DFT results

According to DFT-PBE, the (11-20) surface of MgZnO2 (R-3m) (7.5 Å film) has an electron affinity of 3.86 eV.
At the PBE+D3(BJ) level, a 2D form of Bi2SSeTe (R3m) (2 layers thick) (remark: doubtful) shows an electron affinity of 4.64 eV.
At the DFT (LDA) level, the (11-20) surface of ordered Sn$_{0.5}$Ge$_{0.5}$ (R-3m, #166) (6.4 Å slab, dangling bonds saturated with H) shows an electron affinity of 3.99 eV.
At the MS2 level, the (100) surface of KLiZnS2 (I-4m2) (7.8 Å film) shows an electron affinity of 2.45 eV.
According to DFT-PBE, the (10-10) surface of wurtzite LiCl (13.6 Å thick film) has an electron affinity of 1.71 eV.
According to SCAN, the KSn2AsBr2(11-20) surface (P-6m2) (film thickness 4.2 Å) has an electron affinity of 3.20 eV.
According to DFT-PBEsol, the (010) surface of LaYO$_{3}$ (C2/m, #12) (7.6 Å thick film) has an electron affinity of 1.39 eV.
According to PBE+D4, the (110) surface of rock-salt BaO (Fm-3m) (7.9 Å film) has an electron affinity of 1.07 eV. Experimentally, BaO (Fm-3m) has an electron affinity of 0.57 eV.
According to PBE0@PBE, the (001) surface of pyrite-type CdSe$_{2}$ (13.5 Å thick film) has an electron affinity of 3.77 eV.
At the rSCAN level, the (001) surface of AlN (Fm-3m, #225) (6.1 Å thick film) shows an electron affinity of 1.37 eV. Measurements on AlN (P63mc) find an electron affinity of 1.9 eV.
According to DFT (LDA), a (001) film of LiF (about 10 Å thick, with silver in place of the outermost lithium) has an electron affinity of 5.13 eV.
At the DFT-r2SCAN level, the (010) surface of In3NPAs (Cm) (8.1 Å film) shows an electron affinity of 4.24 eV.